With r2SCAN meta-GGA, we obtain for Na2CaOsO6 in P21/c an electron density-of-states effective mass of 1.0 m0, a N_c at room temperature of 2.6e+19 cm^-3, a CB1–CB2 separation of 0.00 eV, a hole effective mass of 12 m0, a valence-band density-of-states effective mass of 19 m0 and a valence band effective density of states N_v at room temperature of 2.1e+21 cm^-3.